Simulation summary

When MnFeRh<sub>4</sub>Ga<sub>2</sub> [P4/mmm] is calculated with r2SCAN meta-GGA, the nearest-neighbour bond length d(Fe–Rh) is 2.58 Å, the nearest-neighbour bond length d(Rh–Ga) is 2.58 Å and the nearest-neighbour bond length d(Mn–Rh) is 2.62 Å.

We ran r2SCAN meta-GGA on SmNiSi<sub>3</sub> [Cmmm] and found that its C<sub>abs</sub>/V of a small sphere in water (400–700 nm) is 12 μm²/μm³ and its C<sub>abs</sub>/V of a small sphere in water (700–1350 nm) is 5.4 μm²/μm³.

We ran r2SCAN meta-GGA on Mg<sub>2</sub>ScNbO<sub>6</sub> [R3] and found that its elastic tensor component C<sub>11</sub> is 305 GPa, its elastic tensor component C<sub>12</sub> is 126 GPa, its elastic tensor component C<sub>13</sub> is 97.7 GPa, its elastic tensor component C<sub>33</sub> is 270 GPa, its elastic tensor component C<sub>44</sub> is 87.5 GPa and its elastic tensor component C<sub>14</sub> is 9.5 GPa.

We ran r2SCAN meta-GGA on Sc<sub>2</sub>Cu<sub>5</sub>Zn<sub>12</sub> [R-3m] and found that its C<sub>abs</sub>/V of a small sphere in water (400–700 nm) is 19 μm²/μm³ and its C<sub>abs</sub>/V of a small sphere in water (700–1350 nm) is 3.6 μm²/μm³.

When HoICl<sub>2</sub> [C2/m] is calculated with r²SCAN+rVV10, the Ho 5d orbital occupancy per atom is 1.7, the I 5p orbital occupancy per atom is 5.3, the occupied I 5p band center relative to the valence band maximum is -0.75 eV, the Cl 3p orbital occupancy per atom is 5.4 and the occupied Cl 3p band center relative to the valence band maximum is -2.39 eV.

When LaIrPdSb<sub>2</sub> [P4/nmm] is calculated with r2SCAN meta-GGA, the unscreened free-carrier plasma energy ħω_p is 4.34 eV, the minimum Drude plasma frequency over polarization directions is 2.92 eV, the lowest plasmon frequency is 14.95 eV, the solar absorptance α<sub>s</sub> (opaque) is 49 %, the luminous transmittance of a 10 nm thick film is 37 % and the width of the hyperbolic region is 0.00 eV.

When Sc3Cu4Zn2 [C2/m] is calculated with r2SCAN meta-GGA, the resistivity–mean free path product along the worst axis is 21.0 ×10⁻¹⁶ Ω m².

We ran r2SCAN meta-GGA on Pt3Ga [P4/mbm] and found that its average Pt Bader charge is -0.33 e and its average Ga Bader charge is 1.00 e.

When SrAgGa [P-6m2] is calculated with r2SCAN meta-GGA, the Ag 4d orbital occupancy per atom is 9.8, the occupied Ag 4d band center relative to the Fermi level is -5.02 eV, the Ga 4s orbital occupancy per atom is 1.6, the occupied Ga 4s band center relative to the Fermi level is -6.00 eV, the Ga 4p orbital occupancy per atom is 2.8 and the occupied Ga 4p band center relative to the Fermi level is -1.49 eV.

When Sc<sub>2</sub>V<sub>2</sub>O<sub>7</sub> [Fd-3m] is calculated with HSE06 hybrid DFT, the computed E<sub>gap</sub> is 2.16 eV.

We ran r2SCAN meta-GGA on KAc(NH<sub>2</sub>)<sub>4</sub> [C2/c] and found that its average K Bader charge is 0.84 e, its average Ac Bader charge is 2.27 e, its average N Bader charge is -1.40 e and its average H Bader charge is 0.31 e.

When Rb<sub>2</sub>Th(BO<sub>3</sub>)<sub>2</sub> [R-3m] is calculated with r2SCAN meta-GGA, the nearest-neighbour bond length d(B–O) is 1.38 Å, the nearest-neighbour bond length d(Th–O) is 2.31 Å and the nearest-neighbour bond length d(Rb–O) is 2.98 Å.